TaTi5C3 (R3, No. 146) / GGA-PBEsol / E_f -0.66 eV atom⁻¹
Cu3Ag (P-6m2, No. 187) / r²SCAN+rVV10 / E_f 0.12 eV atom⁻¹